G0W0@ωB97X-D3(BJ)//ωB97X-D3(BJ) gives gaseous WF5(OiPr) (name: pentafluoro(isopropoxo)tungsten) (remark: not checked against measurements) a binding energy of occupied level 13, counted from the highest, with levels of like energy grouped of 17.5 eV, a binding energy of occupied level 14, counted from the highest, with levels of like energy grouped of 17.7 eV, a binding energy of occupied level 15, counted from the highest, with levels of like energy grouped of 18.3 eV, a binding energy of occupied level 16, counted from the highest, with levels of like energy grouped of 18.6 eV, a binding energy of occupied level 17, counted from the highest, with levels of like energy grouped of 20.9 eV and a binding energy of occupied level 18, counted from the highest, with levels of like energy grouped of 23.5 eV.